First-principles data

[PBEsol] monoclinic In2PAs (Cm, no. 8), -0.8% (001) biaxial strain: longest distance from As to its first shell of neighbours = 2.627 Å, strain normal to the (001) plane = 0.489 %
[MACE-MPA-0+D3(BJ) (machine-learned potential)] tetragonal KLaTi2O6 (I-42m, no. 121): volume = 11.9 Å³/atom